vdW-DF run on hexagonal ZrSeTe in P-6m2, no. 187 finished: volume = 31.7 Å³/atom
PW91 run on rhombohedral Cd7S6Se in R3m, no. 160, -1% (0001) biaxial strain finished: volume = 26.5 Å³/atom
AM05 run on monoclinic ordered CoNiGe0.5Si1.5 in Pm, no. 6 finished: volume = 11.9 Å³/atom
PBE+D3(BJ) run on monoclinic ordered Al0.5In1.5NAs in Pm, no. 6 finished: volume = 19.2 Å³/atom